First-principles data

Fm-3m TiC(100) on Pnma MoO3(100) | r2SCAN+rVV10 (remark: this method failed a lab check: work of separation) | work of separation 0.616 J/m²
Ir(001) on Sr-ended SrHfO3(101) (orthorhombic perovskite structure) | r2SCAN+rVV10 (remark: this method failed a lab check: a work of adhesion's change between two substrates) | work of separation 1.47 J/m² | work of adhesion (at most twice the metal's surface energy) 1.47 J/m² | contact angle 126 degrees
cubic LiBr(100)/cubic PbS(100) interface | r2SCAN+rVV10 | work of separation 0.275 J/m² | shortest distance across 3.44 Å | interface dipole 0.135 eV
tetragonal LiOH(001)/monoclinic TaON(100) interface | r2SCAN+rVV10 | work of separation 0.286 J/m² | shortest distance across 1.95 Å | interface dipole -0.367 eV
cubic TiN(100)/cubic Ge(100) interface | r2SCAN+rVV10 (remark: this method failed a lab check: work of separation) | work of separation 1.15 J/m²
cubic PbSe(100)/hexagonal MoTe2(0001) interface | r2SCAN+rVV10 | work of separation 0.409 J/m² | shortest distance across 3.75 Å | interface dipole -0.0796 eV
cubic Rb3AuO(100)/tetragonal SnO(001) interface | r2SCAN+rVV10 | work of separation 0.587 J/m² | shortest distance across 2.02 Å | interface dipole -2.74 eV
monoclinic La2SiO5(010)/orthorhombic BaSiO3(001) interface | r2SCAN+rVV10 | work of separation 0.872 J/m² | shortest distance across 2.39 Å | interface dipole 0.892 eV
cubic NaBr(100)/trigonal BaMg2Sb2(0001) interface | r2SCAN+rVV10 | work of separation 0.426 J/m² | shortest distance across 2.76 Å | interface dipole -0.901 eV
cubic ZnS(110)/cubic Cu3NbSe4(110) interface | r2SCAN+rVV10 | work of separation 0.728 J/m² | shortest distance across 2.20 Å | interface dipole 0.195 eV
cubic CdS(110)/cubic ZnTe(110) interface | r2SCAN+rVV10 | work of separation 1.03 J/m² | shortest distance across 2.33 Å | interface dipole 0.0376 eV
orthorhombic YF3(101)/monoclinic LaNbO4(22-1) interface | r2SCAN+rVV10 | work of separation 1.44 J/m² | shortest distance across 2.21 Å | interface dipole 0.292 eV
Cr(110)/Ta2O5(100) stack | r2SCAN+rVV10 (remark: this method failed a lab check: a work of adhesion's change between two substrates) | work of separation 1.95 J/m² | work of adhesion (at most twice the metal's surface energy) 1.95 J/m² | contact angle 112 degrees
rhombohedral RbYS2(10-14)/orthorhombic BaTiO3(010) interface | r2SCAN+rVV10 | work of separation 0.723 J/m² | shortest distance across 2.23 Å | interface dipole -0.0399 eV
Cr(110)/corundum-structured Al2O3(11−20) stack | r2SCAN+rVV10 (remark: this method failed a lab check: a work of adhesion's change between two substrates) | work of separation 2.24 J/m² | work of adhesion (at most twice the metal's surface energy) 2.24 J/m² | contact angle 107 degrees [expt.: Cr on Al2O3: work of adhesion 2.02 J/m² (single crystal, (0001) face, liquid metal)]
trigonal La2O2Se(0001)/trigonal La2O2S(0001) interface, lattice match 3 | r2SCAN+rVV10 | work of separation 2.06 J/m² | shortest distance across 2.42 Å | interface dipole 0.0412 eV
monoclinic InNbO4(010)/tetragonal CuBS2(101) interface | r2SCAN+rVV10 | work of separation 0.950 J/m² | shortest distance across 1.94 Å | interface dipole -0.205 eV
cubic ZrC(100)/cubic ZnS(100) interface | r2SCAN+rVV10 (remark: this method failed a lab check: work of separation) | work of separation 1.11 J/m²
cubic YRh2(110)/orthorhombic VB(010) interface | r2SCAN+rVV10 | work of separation 4.67 J/m² | shortest distance across 2.23 Å | contact potential 0.205 eV
cubic Ar(110)/monoclinic Bi2Se3O10(100) interface, lattice match 3 | r2SCAN+rVV10 | work of separation 0.0961 J/m² | shortest distance across 3.20 Å | interface dipole -0.269 eV
hexagonal MoC(10-10)/cubic Cu(100) interface | r2SCAN+rVV10 | work of separation 3.61 J/m² | shortest distance across 1.90 Å | contact potential 0.896 eV
cubic Pt(111)/cubic K2Te(111) interface, lattice match 2 | r2SCAN+rVV10 (remark: this method failed a lab check: work of separation) | work of separation 1.10 J/m²
cubic LaNi2(100)/orthorhombic MoP2(010) interface | r2SCAN+rVV10 | work of separation 2.82 J/m² | shortest distance across 2.16 Å | contact potential -2.48 eV
Fm-3m ZrN(100) on Cmcm NiB(010), fit 4 | r2SCAN+rVV10 | work of separation 2.62 J/m² | shortest distance across 2.56 Å | contact potential -3.05 eV
Pa-3 PdSb2(100) on Fm-3m RbH(100) | r2SCAN+rVV10 (remark: this method failed a lab check: work of separation) | work of separation 0.425 J/m²
Fm-3m BaF2(111) on Pnma GeSe(001) | r2SCAN+rVV10 | work of separation 0.179 J/m² | shortest distance across 2.81 Å | interface dipole -0.105 eV
rhombohedral Fe2O3(10-11)/tetragonal SnO2(100) interface | r2SCAN+rVV10 | work of separation 1.28 J/m² | shortest distance across 1.94 Å | interface dipole -0.123 eV
trigonal Li2ZrF6(10-10)/hexagonal AlN(10-10) interface | r2SCAN+rVV10 | work of separation 1.29 J/m² | shortest distance across 1.90 Å | interface dipole -2.02 eV
hexagonal Ru(0001)/orthorhombic NiGe(001) interface, lattice match 2 | r2SCAN+rVV10 | work of separation 3.34 J/m² | shortest distance across 2.34 Å | contact potential 0.612 eV
cubic LiCl(100)/tetragonal MnF2(100) interface, lattice match 2 | r2SCAN+rVV10 | work of separation 0.395 J/m² | shortest distance across 1.76 Å | interface dipole -0.642 eV
cubic LiCl(100)/orthorhombic SrSnO3(010) interface | r2SCAN+rVV10 | work of separation 0.750 J/m² | shortest distance across 1.83 Å | interface dipole 2.09 eV
hexagonal MgTe(11-20)/trigonal PbSb2O6(10-12) interface | r2SCAN+rVV10 | work of separation 1.43 J/m² | shortest distance across 1.93 Å | interface dipole 0.397 eV